Simulation summary

r²SCAN+rVV10 predicts that amorphous HfO2 with an initial OH density of 6.7 × 10¹⁴ cm⁻², after adsorbing 3.3 × 10¹⁴ HF cm⁻² (surface area of 1.20 nm² per cell) (remark: a rebuilt layer, which a real surface needn't reach; one patch of a glass that a learned potential made) has a mean atoms-in-molecules (AIM) charge by Bader partitioning for added F with Hf coordination number 1 of -0.77 e and a mean length of the F-Hf bonds formed by added F with Hf coordination number 1 of 1.997 Å.